Calculated properties

Calculations on AlInSb2 (space group R3m) with MS1 yield a relative total energy (P-4m2 phase taken as zero) of 4.18 meV atom⁻¹.

Calculations on ZrHfO4 (space group Cmmm) with optB88-vdW (remark: doubtful: it includes the strain energy of another functional's geometry) yield a relative total energy (P-4m2 phase taken as zero) of 13.39 meV atom⁻¹.

Calculations on AlGaN2 (space group P3m1) with RPA@r2SCAN yield a relative total energy (P-4m2 phase taken as zero) of -12.04 meV atom⁻¹.

Calculations on CuPt-ordered AlGaAs2 (space group R3m) with PBEsol yield a relative total energy (P-4m2 phase taken as zero) of -1.29 meV atom⁻¹.

With PBEsol+D3(BJ), we obtain for chalcopyrite AlGaP2 a relative total energy (P-4m2 phase taken as zero) of -0.67 meV atom⁻¹.